Within rev-vdW-DF2//r2SCAN+rVV10, the reaction Br(surface) + 1/2 F2(g) → F(surface) + 1/2 Br2(g) on Si(100)-(2×1), with one Br on each dimer atom, after replacing 1.7 Br per nm² by F (1.18 nm² cell) (remark: r2SCAN+rVV10 missed its lab check on metals) is found to have an average reaction energy from zero to this coverage of -2.41 eV.